According to DFT-r2SCAN, Al6N3As2Bi [Cm] has a ρ of 4.569 g/cc, an avg. NN distance rNN of 2.059 angstrom, a lattice parameter a of 11.61 angstrom, a unit-cell edge length b of 3.336 angstrom, a lattice constant c of 11.34 angstrom and a conventional unit-cell parameter β of 111.3 deg. At the DFT-r2SCAN level, Sn2HfPbO6 [P4mm, no. 99] shows a ρ of 8.580 g/cc, an avg. NN distance rNN of 2.124 angstrom, a lattice parameter a of 4.103 angstrom, a lattice constant c of 8.268 angstrom and a ⟨d⟩ from the Hf site to its 5 NNs of 2.051 angstrom. At the DFT-r2SCAN level, Sr4In2C [I41/amd, no. 141] shows a ρ of 4.375 g/cc, an avg. NN distance rNN of 2.861 angstrom, a lattice parameter a of 5.296 angstrom, a lattice constant c of 32.05 angstrom and a ⟨d⟩ from the C site to its 6 NNs of 2.655 angstrom. According to DFT-HSE06, ScHf2NbO8 [I-4m2, no. 119] has a ρ of 6.741 g/cc, an avg. NN distance rNN of 1.918 angstrom, a lattice parameter a of 6.792 angstrom, a lattice constant c of 6.651 angstrom and a ⟨d⟩ from the Sc site to its 4 NNs of 1.953 angstrom. At the DFT-PBEsol level, CeMn3B2 [P6/mmm, no. 191] shows a ρ of 7.923 g/cc, an avg. NN distance rNN of 2.238 angstrom, a lattice parameter a of 5.187 angstrom, a lattice constant c of 2.938 angstrom and a ⟨d⟩ from the Mn site to its 4 NNs of 2.098 angstrom. At the DFT-HSE06 level, RbLiSiF6 [P312, no. 149] shows a ρ of 2.907 g/cc, an avg. NN distance rNN of 1.860 angstrom, a lattice parameter a of 5.075 angstrom, a lattice constant c of 6.005 angstrom and a ⟨d⟩ from the Si site to its 6 NNs of 1.699 angstrom. According to DFT-r2SCAN, Cs2TcFCl5 [I4mm] has a ρ of 3.500 g/cc, an avg. NN distance rNN of 2.533 angstrom, a lattice parameter a of 7.269 angstrom, a lattice constant c of 10.06 angstrom and a ⟨d⟩ from the Cs site to its 12 NNs of 3.622 angstrom. According to DFT-r2SCAN, PdCo6 [C2/m, no. 12] has a ρ of 9.500 g/cc, an avg. NN distance rNN of 2.465 angstrom, a lattice parameter a of 8.386 angstrom, a unit-cell edge length b of 2.546 angstrom, a lattice constant c of 7.561 angstrom and a conventional unit-cell parameter β of 95.09 deg. At the DFT-PBEsol level, Gd4SnPTe2 [Cmmm, no. 65] (P2/m atomic arrangement with 62% mixed pairs) shows a ρ of 7.839 g/cc and an avg. NN distance rNN of 2.950 angstrom. According to DFT-r2SCAN, Al2TaC2 [C2/c, no. 15] has a ρ of 7.328 g/cc, an avg. NN distance rNN of 2.073 angstrom, a lattice parameter a of 5.365 angstrom, a unit-cell edge length b of 8.693 angstrom, a lattice constant c of 5.387 angstrom and a conventional unit-cell parameter β of 110.9 deg. According to DFT-HSE06, Fr3HBr2 [P-3m1, no. 164] has a ρ of 4.887 g/cc, an avg. NN distance rNN of 3.567 angstrom, a lattice parameter a of 5.086 angstrom, a lattice constant c of 12.59 angstrom and a ⟨d⟩ from the Br site to its 6 NNs of 3.707 angstrom. At the DFT-r2SCAN level, Pt2RuNiSi4 [Pm, no. 6] shows a ρ of 9.845 g/cc, an avg. NN distance rNN of 2.370 angstrom, a lattice parameter a of 5.412 angstrom, a unit-cell edge length b of 3.430 angstrom, a lattice constant c of 6.018 angstrom and a conventional unit-cell parameter β of 90.51 deg. According to DFT-r2SCAN, LaAu4Sn [F-43m, no. 216] has a ρ of 13.40 g/cc, an avg. NN distance rNN of 3.001 angstrom, a lattice parameter a of 8.033 angstrom and a ⟨d⟩ from the La site to its 16 NNs of 3.368 angstrom. According to DFT-PBEsol, Hf2Ga2C [R-3m, no. 166] has a ρ of 9.940 g/cc, an avg. NN distance rNN of 2.319 angstrom, a lattice parameter a of 3.232 angstrom, a lattice constant c of 28.17 angstrom and a ⟨d⟩ from the Ga site to its 10 NNs of 3.057 angstrom. According to DFT-r2SCAN, Ta8Ni3Pt [Ibam, no. 72] has a ρ of 15.74 g/cc, an avg. NN distance rNN of 2.551 angstrom, a lattice parameter a of 8.848 angstrom, a unit-cell edge length b of 9.822 angstrom and a lattice constant c of 8.834 angstrom. At the DFT-PBEsol level, plutonium dioxide [I41/amd, no. 141] shows a ρ of 9.217 g/cc, an avg. NN distance rNN of 2.182 angstrom, a lattice parameter a of 4.231 angstrom, a lattice constant c of 11.11 angstrom and a ⟨d⟩ from the Pu site to its 6 NNs of 2.202 angstrom. Measurements on PuO2 (Fm-3m) find a density of 11.5 g/cm³. According to DFT-r2SCAN, Pd3Sn [P63/mmc] has a ρ of 11.30 g/cc, an avg. NN distance rNN of 2.821 angstrom, a lattice parameter a of 5.690 angstrom, a lattice constant c of 4.588 angstrom and a ⟨d⟩ from the Pd site to its 12 NNs of 2.833 angstrom. At the DFT-r2SCAN level, Mg4AlGaO7 [P63/mmc] shows a ρ of 3.573 g/cc, an avg. NN distance rNN of 1.941 angstrom, a lattice parameter a of 3.189 angstrom, a lattice constant c of 32.29 angstrom and a ⟨d⟩ from the Mg site to its 4 NNs of 1.951 angstrom. According to DFT-r2SCAN, Zr2NiPd [Pmc21, no. 26] has a ρ of 8.089 g/cc, an avg. NN distance rNN of 2.691 angstrom, a lattice parameter a of 4.284 angstrom, a unit-cell edge length b of 5.291 angstrom, a lattice constant c of 6.296 angstrom and a ⟨d⟩ from the Pd site to its 9 NNs of 2.777 angstrom. According to DFT-PBEsol, YbCuIn5 [P4/mmm] has a ρ of 8.567 g/cc, an avg. NN distance rNN of 2.874 angstrom, a lattice parameter a of 4.639 angstrom, a lattice constant c of 7.302 angstrom and a ⟨d⟩ from the Cu site to its 8 NNs of 2.755 angstrom. At the r²SCAN+rVV10 level, SnIn4Se7 [P-3m1, no. 164] shows a ρ of 6.080 g/cc, an avg. NN distance rNN of 2.753 angstrom, a lattice parameter a of 4.002 angstrom, a lattice constant c of 22.26 angstrom and an average Se-site bond length (first coordination sphere) of 2.835 angstrom. At the DFT-r2SCAN level, Y3GaSe2 [C2/m, no. 12] shows a ρ of 5.514 g/cc, an avg. NN distance rNN of 2.883 angstrom, a lattice parameter a of 7.108 angstrom, a unit-cell edge length b of 12.31 angstrom, a lattice constant c of 7.204 angstrom and a conventional unit-cell parameter β of 109.1 deg. At the DFT-r2SCAN level, LaScAl2O6 [P-3m1, no. 164] shows a ρ of 4.680 g/cc, an avg. NN distance rNN of 1.931 angstrom, a lattice parameter a of 3.449 angstrom, a lattice constant c of 11.50 angstrom and a ⟨d⟩ from the Sc site to its 6 NNs of 2.184 angstrom. According to DFT-PBEsol, LaRuMnSi2 [I-4m2] has a ρ of 6.843 g/cc, an avg. NN distance rNN of 2.546 angstrom, a lattice parameter a of 4.059 angstrom, a lattice constant c of 10.35 angstrom and a ⟨d⟩ from the Mn site to its 4 NNs of 2.393 angstrom.